We ran r2SCAN+rVV10 on NaYCl₄ (space group P2/c) and found that its minimum yttrium–chlorine bond distance d_min is 2.55 Å and its minimum sodium–chlorine bond distance d_min is 2.72 Å. When Mg₄Ag₁₅Ga (space group P4/mmm) is calculated with r²SCAN, the closest Ag–Ag contact distance is 2.88 Å, the minimum silver–gallium bond distance d_min is 2.88 Å and the minimum magnesium–silver bond distance d_min is 2.91 Å. We ran r2SCAN+rVV10 on Ba₂InSbP (space group P2₁/m) and found that its minimum indium–phosphorus bond distance d_min is 2.48 Å, its minimum indium–antimony bond distance d_min is 2.85 Å and its minimum barium–phosphorus bond distance d_min is 3.05 Å. We ran r²SCAN on KNH₂SO₃ (space group Pbcm) and found that its minimum nitrogen–hydrogen bond distance d_min is 1.02 Å, its minimum sulfur–oxygen bond distance d_min is 1.46 Å and its minimum potassium–oxygen bond distance d_min is 2.73 Å. We ran r2SCAN+rVV10 on KSbTeSe (space group P3m1) and found that its minimum antimony–selenium bond distance d_min is 2.93 Å, its minimum antimony–tellurium bond distance d_min is 3.06 Å and its minimum potassium–selenium bond distance d_min is 3.30 Å. We ran r²SCAN on Cs2RbPO4 (space group Imm2) and found that its minimum phosphorus–oxygen bond distance d_min is 1.55 Å, its minimum rubidium–oxygen bond distance d_min is 2.65 Å and its minimum cesium–oxygen bond distance d_min is 2.94 Å. We ran r²SCAN on TaCoGa₂ (space group P4/mmm) and found that its minimum cobalt–gallium bond distance d_min is 2.47 Å and its minimum tantalum–gallium bond distance d_min is 2.83 Å. When Cr3CoAs4 (space group P2/m) is calculated with r²SCAN, the minimum cobalt–arsenic bond distance d_min is 2.46 Å and the minimum chromium–arsenic bond distance d_min is 2.51 Å. When K6PbBr8 (space group R-3) is calculated with r2SCAN+rVV10, the minimum lead–bromine bond distance d_min is 3.02 Å and the minimum potassium–bromine bond distance d_min is 3.26 Å. We ran r²SCAN on Sr5V3O12Br (space group P63/m) and found that its minimum vanadium–oxygen bond distance d_min is 1.70 Å, its minimum strontium–oxygen bond distance d_min is 2.43 Å and its minimum strontium–bromine bond distance d_min is 3.24 Å. We ran r2SCAN+rVV10 on C₁₈H₁₆MnN₅O₄ (space group P1̄) and found that its minimum carbon–hydrogen bond distance d_min is 1.08 Å, its closest N–N contact distance is 1.18 Å, its minimum carbon–nitrogen bond distance d_min is 1.30 Å, its minimum carbon–oxygen bond distance d_min is 1.31 Å, its closest C–C contact distance is 1.38 Å and its minimum manganese–oxygen bond distance d_min is 1.88 Å. When La3NpO8 (space group Cmcm) is calculated with r²SCAN, the minimum neptunium–oxygen bond distance d_min is 1.98 Å and the minimum lanthanum–oxygen bond distance d_min is 2.36 Å. We ran r²SCAN on ErMoO₄Cl (space group C2/m) and found that its minimum molybdenum–oxygen bond distance d_min is 1.74 Å, its minimum erbium–oxygen bond distance d_min is 2.25 Å and its minimum erbium–chlorine bond distance d_min is 2.68 Å. When TlGeIO₆ (space group P312) is calculated with r²SCAN, the minimum iodine–oxygen bond distance d_min is 1.89 Å, the minimum germanium–oxygen bond distance d_min is 1.91 Å and the minimum thallium–oxygen bond distance d_min is 2.86 Å. When Co₅Pt₄ (space group I4/mmm) is calculated with r²SCAN, the closest Co–Co contact distance is 2.40 Å and the minimum cobalt–platinum bond distance d_min is 2.64 Å. We ran r2SCAN+rVV10 on C₁₃H₁₆ClN₅O₃PtS (space group P1̄) and found that its minimum nitrogen–hydrogen bond distance d_min is 1.02 Å, its minimum carbon–hydrogen bond distance d_min is 1.08 Å, its minimum oxygen–nitrogen bond distance d_min is 1.24 Å, its minimum carbon–nitrogen bond distance d_min is 1.33 Å, its closest C–C contact distance is 1.35 Å and its minimum carbon–sulfur bond distance d_min is 1.71 Å.